Compound; Space group; Case; Functional; Remark; Result
tetragonal SiO2; P4_2/mnm; rutile-type structure, uniaxial tension along [110], other stresses relaxed; PBEsol; "not checked against measurements; in r2SCAN an instability sets in before the peak"; engineering strain at the peak of the tensile stress–strain curve 15 %
monoclinic HfO2; -; N_O–N_O, O sites: CN = 3 to Hf, d_avg = 2.08 Å, and CN = 3 to Hf, d_avg = 2.08 Å, M = 0 μB (q = 0), 1 μB (q = -1), metastable at q = -1; DD-r2SCAN; "it has rearranged away from the named sites; one charge is never the lowest (negative U); the host also self-traps holes; such values missed their lab check"; PL band width W(0 K) for hole capture by the -1 state 0.52 eV